Simulation summary

Q: What does r2SCAN+rVV10 give for amorphous B74N26 at 3.061 g/cm³ (remark: a learned potential made the glass; the glass is under strong stress)?
A: The P is 16.5 GPa.

Task: estimate the HSE06 result for O vacancy in amorphous ZnSnO3 (mean over sites) (remark: this method failed its lab check; a learned potential made the glass; only 1 of 6 sites gave a value).
Answer: effective Hubbard correlation energy U of the defect in the 0 charge state 1.46 eV and effective Hubbard correlation energy U of the defect in the -1 charge state -0.81 eV

Task: estimate the r2SCAN+rVV10 result for amorphous Ta42Hf39Al19 oxide (remark: a learned potential made the glass).
Answer: harmonic lattice specific heat CV at 500 K 0.368 J g⁻¹ K⁻¹ and harmonic lattice specific heat CV at 600 K 0.382 J g⁻¹ K⁻¹

Task: estimate the r2SCAN+rVV10 result for melt-quenched amorphous Si₃₈Al₂.₉O₁₆.₅N₄₂.₆ (remark: a learned potential made the glass).
Answer: Cahill-Pohl minimum thermal conductivity at 300 K 1.5 W/m-K, Cahill-Pohl lower limit to the thermal conductivity at high T 2.2 W/m-K, longitudinal wave velocity 9.32 km s⁻¹ and shear wave velocity 5.38 km s⁻¹

Q: What does r2SCAN+rVV10 give for melt-quenched amorphous SiN₀.₃₃₃ (mass density 2.549 g cm⁻³) (remark: a learned potential made the glass; this method failed its lab check; its conductivities tend to be low)?
A: The vibrational thermal conductivity at 100 K in the Allen–Feldman model is 0.436 W/m-K, the vibrational thermal conductivity at 150 K in the Allen–Feldman model is 0.607 W/m-K, the vibrational thermal conductivity at 200 K in the Allen–Feldman model is 0.712 W/m-K, the vibrational thermal conductivity at 250 K in the Allen–Feldman model is 0.777 W/m-K, the vibrational thermal conductivity at 400 K in the Allen–Feldman model is 0.870 W/m-K and the vibrational thermal conductivity at 500 K in the Allen–Feldman model is 0.896 W/m-K.

Task: estimate the r2SCAN result for amorphous tungsten-aluminum-niobium (76 at.% W, 18 at.% Al and 6 at.% Nb) (remark: a learned potential made the glass; some cells are partly ordered; this method failed its lab check).
Answer: thermal conductivity (electronic + lattice) at 300 K 4.98 W/m-K, electronic thermal conductivity κe at T = 300 K 4.47 W/m-K and phonon thermal conductivity at 300 K 0.51 W/m-K

Task: estimate the r2SCAN+rVV10 result for melt-quenched amorphous Si₁₆.₇B₁₃.₈Na₁₀.₂O₅₉.₃ (remark: a learned potential made the glass).
Answer: average Born effective charge of B 2.12 e, average Born effective charge of Na 1.09 e, average Born effective charge of O -1.56 e and average Born effective charge of Si 3.13 e

Q: What does r2SCAN+rVV10 give for amorphous (SiO₂)₀.₆₁₂(Al₂O₃)₀.₀₉₃(GeO₂)₀.₁₇₅(ZrO₂)₀.₁₂ (remark: a learned potential made the glass)?
A: The ρ is 3.025 g/cm^3, the Young's modulus of elasticity is 75.776 GPa, the ⟨CN_cation⟩ is 4.217, the average bond length d_avg is 1.734 Å and the ΔEf is -2.848 eV/atom.

Q: What does HSE06 give for melt-quenched amorphous Si₁₇.₆Sr₁₇.₆Al₄.₈O₆₀ (remark: a learned potential made the glass)?
A: The computed electronic band gap taking tail states into account is 5.237 eV.

Task: estimate the HSE06 result for H on O's site in amorphous HfO2 (remark: this method failed its lab check; a learned potential made the glass).
Answer: std. dev. of the +1/0 charge transition level (above VBM, over sites) 0.16 eV and std. dev. of the 0/-1 charge transition level (above VBM, over sites) 0.28 eV

Task: estimate the r2SCAN+rVV10 result for amorphous Sb28Ge24Se25Te23 (remark: a learned potential made the glass).
Answer: ρ 5.418 g/cm^3, Young's modulus of elasticity 24.157 GPa, average coordination number 2.887, average bond length d_avg 2.688 Å and ΔEf -0.038 eV/atom

Task: estimate the r2SCAN with HSE06's shift result for amorphous Zn46Sn35Mg19 oxide (remark: a learned potential made the glass).
Answer: n(633 nm) 2.001